{"compound": "TaSi3C4", "space_group": "P3m1, trigonal", "method": "WC", "density of states within about 0.4 eV of the Fermi level [states/eV per atom]": 0.157}
{"compound": "Pb3ZrTi2Se9", "space_group": "P-3m1, trigonal", "method": "DFT-PBE", "density of states within about 0.4 eV of the Fermi level [states/eV per atom]": 0.339}
{"compound": "SnGeSi", "space_group": "Pmm2", "system": "+0.75% uniaxial strain along [001]", "method": "DFT (r2SCAN)", "density of states within about 0.4 eV of the Fermi level [states/eV per atom]": 0.073, "energy relative to the unstrained cell [meV/atom]": 0.353, "uniaxial stress, positive in tension [GPa]": 0.638}
{"compound": "Mo6NiSe8", "space_group": "R-3, rhombohedral", "method": "DFT (LDA)", "density of states within about 0.4 eV of the Fermi level [states/eV per atom]": 0.713, "largest spin moment on one atom [μB]": 0.000}
{"compound": "HfZr2TaSe8", "space_group": "C2/m", "system": "+1.2% shear strain between [001] and [010]", "method": "TPSS", "remark": "doubtful", "density of states within about 0.4 eV of the Fermi level [states/eV per atom]": 0.270}
{"compound": "Mn2CoNi", "space_group": "Pmmm", "system": "+2% biaxial strain in the (001) plane", "method": "DFT-PBE", "density of states within about 0.4 eV of the Fermi level [states/eV per atom]": 1.286, "largest spin moment on one atom [μB]": 2.269}
{"compound": "TaReB4", "space_group": "P-6m2, hexagonal", "method": "DFT-PBE", "density of states within about 0.4 eV of the Fermi level [states/eV per atom]": 0.294}
{"compound": "TiTaNbN3", "space_group": "C2, monoclinic", "method": "DFT-PBEsol", "density of states within about 0.4 eV of the Fermi level [states/eV per atom]": 0.414}
{"compound": "Ge7C", "space_group": "C2/m, monoclinic", "system": "(001) plane strained biaxially by +1.5%", "method": "optB88-vdW", "density of states within about 0.4 eV of the Fermi level [states/eV per atom]": 0.127}
{"compound": "Nb3WNi4Si4", "space_group": "Pm, monoclinic", "system": "(001) plane strained biaxially by -0.8%", "method": "DFT-PBEsol", "density of states within about 0.4 eV of the Fermi level [states/eV per atom]": 0.571, "energy relative to the unstrained cell [meV/atom]": 2.188, "mean in-plane stress, positive in tension [GPa]": -3.100}
{"compound": "ordered Hf0.25Zr0.375Ti0.375N", "space_group": "P2/m, monoclinic", "system": "(001) plane strained biaxially by -4.5%", "method": "PW91", "density of states within about 0.4 eV of the Fermi level [states/eV per atom]": 0.319}
{"compound": "ordered Hf0.5Ti0.5Se1.5Te0.5", "space_group": "P21/m, monoclinic", "method": "revPBE", "density of states within about 0.4 eV of the Fermi level [states/eV per atom]": 0.321}
{"compound": "Mo2Cr2CN3", "space_group": "P3m1, trigonal", "method": "DFT (LDA)", "density of states within about 0.4 eV of the Fermi level [states/eV per atom]": 0.524}
{"compound": "filled skutterudite SrFe4Sb12", "method": "RPBE", "remark": "doubtful", "density of states within about 0.4 eV of the Fermi level [states/eV per atom]": 0.505, "spin polarisation near the Fermi level [%]": -72.32}
{"compound": "GeSi5C5Sn", "space_group": "Cm, monoclinic", "system": "applied [100]–[010] shear of +1.2%", "method": "DFT-PBE", "density of states within about 0.4 eV of the Fermi level [states/eV per atom]": 0.090}
{"compound": "ordered Ta0.5Nb0.5B", "space_group": "Cc, monoclinic", "method": "rSCAN", "density of states within about 0.4 eV of the Fermi level [states/eV per atom]": 0.206}